Simulation summary

Compound & Symmetry & Case & Theory & Remark & Rigid ΔW$_{sep}$ per Cr atom (doped minus pure crystal) [eV] & Ideal cleavage strength (rigid separation, estimated at the opening where the PBEsol stress peaks) [GPa] & Relative change in cohesive strength vs. the pure crystal (estimated at the separation where the PBEsol traction peaks) [%] \\
\hline
cobalt (Co) & P6$_{3}$/mmc & cleavage along a (0001) plane doped with Cr at Co sites, 4.78 Cr atoms/nm² (1 per 4 primitive surface cells), charge-neutral supercell, cleaved between atomic layers 1.98 Å apart & RPBE on rescaled PBEsol geometries & not checked against measurements & 0.05 & 28.6 & -1.2 \\